Computed values

CaMg8Al4 (C2/m), neutral aluminum-on-magnesium antisite (AlMg) (14-fold site), 26-atom simulation cell / TM / DOS within ~0.4 eV of EF 0.405 states/eV per atom
In3P2As(100) (Pmn2_1), 10.5 Å thick / DFT-PBEsol / ionization potential (IP) 5.08 eV